First-principles data

We ran PBEsol+D3(BJ) on Zn2GeO4 (space group I-42m, #121) (remark: doubtful: it includes the strain energy of another functional's geometry) and found that its ΔEf is -1.58 eV atom⁻¹.